scalar-relativistic r2SCAN predicts that the lithium–magnesium neutral-atom pair in isolation (for the lowest-energy unrestricted determinant found) has a N↑ − N↓ at 1.2 Å separation of 1, a N↑ − N↓ at 1.3 Å separation of 1, a N↑ − N↓ at 1.4 Å separation of 1, a N↑ − N↓ at 1.5 Å separation of 1, a N↑ − N↓ at 1.6 Å separation of 1 and a N↑ − N↓ at 1.8 Å separation of 1.
transition-state theory on optB88-vdW//r2SCAN+rVV10 (no better than guessing on published processes) predicts that the initial uptake of MoCl5 after the inhibitor bis(dimethylamino)dimethylsilane (100 Pa; a full layer wherever it stays) on bare Mo(110) versus hydroxylated monoclinic ZrO$_2$($\bar{1}$11), with 4.5 bridging OH per nm² (at 10 Pa precursor) (remark: r2SCAN+rVV10 missed its lab check on sticking probabilities; first steps on ideal surfaces, not a film's selectivity; this approach missed its lab check on selectivity; uptake on Mo(110) is rough) has an orders of magnitude by which uptake on Mo(110) is faster than on ZrO$_2$ at 250 °C of 32.8.
r2SCAN predicts that K in an interstitial position in zinc-blende GaAs (F$\bar{4}$3m) has a nearest-neighbor K-Ga distance (charge state +1) of 2.68 Å.
HISS predicts that hydrogen interstitial (H_i) in a-InGaZnO$_4$ quenched at a rate of 3 K/ps (structure 5, 168 atoms per cell) (remark: a learned potential made the glass; the activation energy is too high, to judge by measurements) has a percolation threshold energy for long-range hopping above the most stable site, charge state +1 of 1.24 eV.
r2SCAN+rVV10 gives a full inhibitor layer of methoxytrimethylsilane (bound by SiMe3(OMe) + H* → SiC3H9* + CH4O) on a-HfO$_2$ slab with 6.7 surface OH per nm² (1.19 nm² surface unit cell, packing density 2.5 molecules/nm²) (remark: one patch of a glass that a learned potential made) a maximum pinhole diameter after loss of the most weakly bound molecule of 5.1 Å, a vdW surface coverage fraction of 0.76, a diameter of the largest pinhole in the layer of 3.6 Å and an average layer height above the surface, taken at the molecules' uppermost atoms of 3.5 Å.
CCSD(T)//PBE0-D3(BJ) predicts that the gas-phase reaction InCl(NMe2)2 → InCl(NMe2) + NMe2 (remark: not checked against measurements; a structure keeps a stray imaginary mode) has a BDE at 298 K of 223.2 kJ/mol.
r2SCAN gives Gd on In's site in bixbyite In2O3 (Ia-3) (on the 24d site with 6 O neighbours at a mean 2.19 Å) a QTAIM charge of the Gd atom with the defect in the 0 charge state of 2.19 e.
scalar-relativistic MP2 predicts that an isolated pair of neutral Fe and Ru atoms (lowest electronic state found, relative to the separate atoms) (remark: not checked against measurements) has an interaction energy at a separation of 0.7 Å of 533.8 eV, an interaction energy at a separation of 0.8 Å of 297.2 eV, an interaction energy at a separation of 0.9 Å of 171.0 eV, an interaction energy at a separation of 1.1 Å of 56.19 eV and an interaction energy at a separation of 1.2 Å of 29.28 eV.
scalar-relativistic r2SCAN gives an isolated pair of neutral Na and Cr atoms (lowest electronic state found, spin-unrestricted) an expectation value of the total spin-squared operator S² at r = 0.45 Å of 0.76, an expectation value of the total spin-squared operator S² at r = 0.5 Å of 3.75, an expectation value of the total spin-squared operator S² at r = 0.6 Å of 3.76, an expectation value of the total spin-squared operator S² at r = 0.7 Å of 3.76, an expectation value of the total spin-squared operator S² at r = 0.8 Å of 0.76 and an expectation value of the total spin-squared operator S² at r = 0.9 Å of 3.80.
HSE06 on r2SCAN geometries gives an O atom (bonded to 1 In, 1 Ga and 1 Zn; 3.19 Å from the defect) at an O vacancy (charge +2; the missing O was bonded to 1 In, 1 Ga and 1 Zn; nearest metals Zn at 2.3 Å, Ga at 2.7 Å, In at 3.0 Å, In at 3.1 Å and Ga at 3.4 Å) in amorphous phase of In-Ga-Zn-O with 2:1:2 cation stoichiometry (remark: such values missed their lab check; a learned potential made the glass; the sign means little, as η is near 1) a nuclear quadrupole coupling constant C_Q of ¹⁷O of 5.45 MHz.
r2SCAN + Landauer transport gives the fcc Ir(111)/TiN(001)/fcc Ir(111) junction with 6 atomic layers of rock-salt TiN (bottom-up layer order, 16:11:16 surface meshes in the common cell, largest strain 2.4%, in-plane misorientation of close-packed rows 4° between layers 1 and 2 and 4° between layers 2 and 3, twinned electrodes) (remark: this method missed its lab check on sharp joins of pure metals; an idealized interface) an AR of 6.82 fΩ m², a mean electron reflectivity of 92.8 % and a Landauer conductance per unit area of 0.1362 ×10¹⁵ S/m².
PBE0-D3(BJ)//ωB97X-D3(BJ) predicts that the gas-phase dissociative ionization e⁻ + GaH3(py) → GaH2(py)⁺ + H + 2 e⁻ (py: pyridine) (remark: not checked against measurements) has a thermochemical threshold E$_{th}$(0 K) of 8.45 eV.